* CsCoZn₃F₉ (#188): r2SCAN maximum atom-resolved spin moment 2.770 μB
* MgHfNb2 (Pmm2), at 8 GPa: LDA calculated energy gap 0.00 eV
* BaSnHf₂O₆ (#123): PBE calculated smallest direct gap 3.194 eV
* Ti₂V₂CN (#12), +0.5% (001) biaxial strain: GFN1-xTB (tight binding) ΔE vs. the undeformed cell 0.679 meV/atom, ⟨σ_∥⟩ (tension positive) 1.460 GPa